DFT results

orthorhombic tantalum(V) nitride, Be replacing Ta, Wyckoff position 8f, coordinated by 6 N at 2.09 Å on average
functional: r2SCAN meta-GGA
Bader charge of the Be atom (defect charge +1): 1.75 e
Bader charge of the Be atom (defect charge -3): 1.73 e